Simulation summary

Calculations on ordered Sn0.5Si0.5Pb2 in P3m1 (P = 4.5 GPa) with DFT-PBE yield a volume change of -10.86 %. Calculations on SnZn3Te4 in P4/mmm (at 4 GPa) with DFT-r2SCAN yield a volume change of -6.057 %. Calculations on AlB5P6 in P-62m (P = 4 GPa) with PBE+D3(BJ) yield a volume change of -9.671 %. Calculations on 2H-CuAlO2 in P6_3/mmc (P = 12 GPa) with DFT-PBEsol yield a volume change of -5.930 %.